Simulation summary

r²SCAN on r²SCAN+rVV10 geometries predicts that a surface Mo atom (bonded to 10 Mo, and to 2 O of the adsorbate; 0.1 Å above the adsorbate-free surface's top heavy atom; one of 2 alike) beside reacted RuO4 (split into ORu (on Mo) and 3 × O (on Mo)) on bare (110)-oriented molybdenum surface (adsorbed at a surface density of 0.89 × 10¹⁴ per cm²) (remark: other products may be lower) has a net Bader charge of the molybdenum atom in the ground state of 0.57 e and a Bader charge on Mo in the core-hole state, including the charge of the hole of 0.14 e.
ωB97X-D3(BJ) predicts that gaseous CFClBr2⁺ (doublet, rearranged, cation of: dibromochlorofluoromethane) has a ZPVE of 0.280 eV, a lowest harmonic vibrational frequency of 178 cm⁻¹ and a maximum harmonic vibrational wavenumber of 1232 cm⁻¹.
optB88-vdW//rev-vdW-DF2 predicts that the reaction CH2NH2* → CH2NH* + H* on Ir(111) (remark: not checked against measurements) has a ΔE_rxn (species adsorbed separately) of 0.19 eV.
ωB97M-V//PBE0-D3(BJ) predicts that the gas-phase reaction SbCl2(NHMe) → SbCl2 + NHMe (remark: not checked against measurements) has a bond dissociation enthalpy (BDE) at 298 K of 256.3 kJ/mol, a ΔG (298 K, 1 bar) of 205 kJ/mol, a ΔG (500 K, 1 bar) of 170 kJ/mol and a ΔG (700 K, 1 bar) of 135 kJ/mol.
r²SCAN+rVV10 gives an O atom (in Cl2H2MoO2; bonded to H and Mo; one of 2 alike) of the adsorbed product of the step O-MoCl3(OH)* + H2O → O-MoCl2(OH)2* + HCl (earlier: MoCl5 binds at O-H and loses Cl as HCl, then H2O replaces the grafted group's Cl with OH, releasing HCl) on (101)-oriented α-cristobalite SiO2 with a single-silanol surface concentration of 4.9 × 10¹⁴ cm⁻² (adsorbed at a surface density of 0.61 × 10¹⁴ per cm²) (remark: the product may have lower forms) an interatomic distance between bonded O and H atoms of 0.97 Å, an interatomic distance between bonded O and Mo atoms of 1.88 Å and a height along the surface normal, measured from the adsorbate-free slab's topmost heavy atom of 1.0 Å.
r2SCAN gives interstitial K in a-C:H (36 at.% H) (charge state q = +1, electron chemical potential at midgap, average over the cells' most stable sites) (remark: not checked against measurements; the glass is a bond-switching model; the glass settled further in some cells) a dissolution energy relative to bulk K of -0.40 eV and a dissolution energy with respect to a free K atom of -1.25 eV.
r²SCAN+rVV10//rev-vdW-DF2 gives CH2NH* → CHNH* + H* on the N-terminated ε-TaN(10-11) surface (remark: not checked against measurements) a ΔE_rxn (species adsorbed separately) of -0.69 eV.
HSE06-D3(BJ)//r²SCAN+rVV10 gives the reaction Al(CH3)3(g) → Al(CH3)2* + CH3* (dissociative adsorption; Al(CH3)2 goes to the P atom and CH3 to the Ga atom) at two bonded surface atoms (bare Ga and bare P) on bare GaP(110) (1.25 nm² surface cell) (remark: not checked against measurements) an E_ads before reaction (negative = bound) of -1.47 eV and an E_rxn of the product vs. separated reactants of -1.73 eV.
ωB97M-V without VV10//ωB97X-D3(BJ) predicts that gaseous WCl5(OH) (name: pentachloro(hydroxo)tungsten) has a magnitude of the dipole moment of 2.04 D.
ωB97X-D3(BJ) predicts that a reaction intermediate of AlH(CH3)2 + Zn(C2H5)2 → Al(C2H5)(CH3)2 + ZnH(C2H5) (ligand exchange, gas phase) (singlet spin state, old bonds retained alongside the new) has an entropy minus the summed entropies of the isolated reactants, all at 1 bar and 298 K of -183.5 J/(mol K), a d(Al–Zn) of the additional bond between the reactants of 2.52 Å, a MBO of the extra Al–Zn bond between the two reactants of 0.20 and a total Hirshfeld charge of the reactant 1 fragment of -0.13 e.
PBEsol on r²SCAN geometries predicts that interstitial Cu in amorphous W64B20N16 (geometry-optimized from the largest cavities, site average) (remark: the same calculation in r2SCAN missed its lab check; a learned potential made the glass; single hops understate the barrier to diffusion) has an Em of the easiest single hop of 1.69 eV and an E_sol at the TS of the minimum-barrier hop (vs. bulk Cu) of 2.49 eV.
RPBE//rev-vdW-DF2 predicts that the cyclo[CH2CH2CH2CH2CH](a) → cyclo[CH2CH2CH2CHCH](a) + H(a) step on an Al3Ta(110) slab with Al termination (remark: not checked against measurements) has a ΔE_rxn (species adsorbed separately) of 0.82 eV.
DD-r²SCAN gives the complex formed by a substitutional Sn impurity at the Ga site and a Ga vacancy defect in wurtzite GaN (P63mc) (total magnetization (μB): 1 for q = -1, 0 for q = -2) a mass-weighted structural difference ΔQ = (Σ mi ΔR_i²)^½ between charge states -1 and -2 of 1.66 amu^½ Å and a maximum atomic displacement between charge states -1 and -2 of 0.11 Å.
PBE0-D3(BJ)//ωB97X-D3(BJ) gives gaseous GeClI3 (name: chlorotriiodogermane) a vertical ionization potential of 9.27 eV.
transition-state theory on optB88-vdW//r²SCAN+rVV10 predicts that the reaction Mo(PhEt)2 → Mo(PhEt)* + PhEt (Mo(PhEt)2 = bis(ethylbenzene)molybdenum) on OH-terminated amorphous Al2O3 (7.2 OH nm⁻²) (A = 2.22 nm², P = 10 Pa) (remark: r2SCAN+rVV10 missed its lab check on sticking probabilities; a lower path may exist; one patch of a glass that a learned potential made; other bonds change too; the saddle may be that of another motion; the slab has a lower form; with estimated vibrations) has a common logarithm of the forward reaction rate coefficient (per second, from the adsorbed state) at 250 °C of -8.3.
r²SCAN with half a core hole gives an O atom (neighbours Ga at 1.85 Å (which has 4 O), In at 2.04 Å (5 O), In at 2.22 Å (5 O); 2.87 Å from the defect) at an O vacancy (charge +2; the missing O was bonded to 3 In; nearest metals In at 2.3 Å, In at 2.5 Å, In at 3.0 Å, In at 3.2 Å and In at 3.5 Å) in amorphous In-Ga-Zn oxide (In:Ga:Zn = 10:1:1) (1 eV broadening, energy scale calibrated to ZnO's measured peak) (remark: not checked against measurements; a learned potential made the glass) an O K-edge XAS peak cross-section (1st of 2 peaks) of 0.76 Mb and a σ_abs at O K-edge peak 2 of 2 of 0.87 Mb.